## HfTi6N7 (space group I4/mmm, tetragonal), S_N (site 3 of 4), 14.3% S substitution
r2SCAN results
electronic DOS in a window of about ±0.4 eV centered on the Fermi energy: 0.369 states/eV per atom

## MoAl5 (space group R-3c), neutral Mo-on-Al antisite (next to 10 Al and 2 Mo), 48-atom cell
r2SCAN results
electronic DOS in a window of about ±0.4 eV centered on the Fermi energy: 0.277 states/eV per atom

## Pt3Zn3Al2 (space group Pm, monoclinic), Pt_Al⁰ (13-fold site), calculated in a cell of 32 atoms
PBEsol results
electronic DOS in a window of about ±0.4 eV centered on the Fermi energy: 0.318 states/eV per atom

## (10-10)-oriented WN surface (space group P6_3mc, hexagonal), 10.0-Å-thick slab
r2SCAN+rVV10 results
electronic DOS in a window of about ±0.4 eV centered on the Fermi energy: 0.565 states/eV per atom